DFT results

crystal	theory	remark	result
I-42m Zr3GeO8(001) on R-3m GeSb2Te4(0001)	r²SCAN+rVV10 with HSE06 band edges	-	valence band offset Ev(Zr3GeO8) − Ev(GeSb2Te4) -3.83 eV; conduction band offset Ec(Zr3GeO8) − Ec(GeSb2Te4) 1.76 eV
RbF(100)/Bi2Te3(0001) heterojunction	r²SCAN+rVV10 with HSE06 band edges	-	valence band offset Ev(RbF) − Ev(Bi2Te3) -2.08 eV; conduction band offset Ec(RbF) − Ec(Bi2Te3) 5.58 eV
rhombohedral BaTiO3(11-20)/Bi2Te3(0001) heterojunction	r²SCAN+rVV10 with HSE06 band edges	-	valence band offset Ev(BaTiO3) − Ev(Bi2Te3) -2.12 eV; conduction band offset Ec(BaTiO3) − Ec(Bi2Te3) 1.46 eV
Ba2NF(10-14)/In2S3(001) heterojunction	r²SCAN+rVV10 with HSE06 band edges	this method missed its lab check	valence band offset Ev(Ba2NF) − Ev(In2S3) 0.38 eV; conduction band offset Ec(Ba2NF) − Ec(In2S3) 0.29 eV